First-principles data

According to DFT (r2SCAN), the (10-11) surface plane of Ir2PdSn4 [R-3m] (3.6 Å thick) has a density of states within about 0.2 eV of the Fermi energy of 0.761 states/eV per atom.